First-principles data

bare monoclinic HfO2(-111), O atom (bonded to Mo) of intact adsorbed MoO2Cl2, coverage 0.76 per nm²; PBEsol ΔSCF on r2SCAN+rVV10 geometries (remark: not checked against measurements); core-level O 1s binding-energy shift (relative to O bonded to Mo in gaseous MoO2Cl2) -2.25 eV
freestanding Hf0.5Zr0.5O2 membrane with (100) faces and 6 cation layers, derived from the antipolar orthorhombic Pbca polymorph, indexed with a = 10.0 Å, b = 5.2 Å, c = 5.1 Å, alternating Hf/Zr planes, +3% in-plane biaxial strain, unpassivated; r2SCAN+rVV10 (remark: not checked against measurements); in-plane stress along the cell's 5.21 Å edge (of the equally strained bulk crystal, positive if tensile) 11.50 GPa; in-plane stress perpendicular to the cell's 5.21 Å edge (of the equally strained bulk crystal, positive if tensile) 12.40 GPa; in-plane shear stress magnitude along the cell's 5.21 Å edge (of the equally strained bulk crystal) 0.00 GPa; surface stress along the cell's 5.21 Å edge (positive if tensile) -2.83 N/m; surface stress perpendicular to the cell's 5.21 Å edge (positive if tensile) -0.47 N/m; magnitude of the shear surface stress along the cell's 5.21 Å edge 0.00 N/m